Task: estimate the the study of doping limits (r2SCAN, against HSE06's band edges) result for monoclinic Be8Se3S5 (Cm).
Answer: n-type Fermi-level pinning position below the conduction band edge 0.96 eV and p-type doping limit above the VBM -0.56 eV

Task: estimate the the study of doping limits (r2SCAN, against HSE06's band edges) result for orthorhombic AlGaO3 (Pna2_1).
Answer: n-type Fermi-level pinning position below the conduction band edge 0.49 eV and p-type doping limit above the VBM 1.65 eV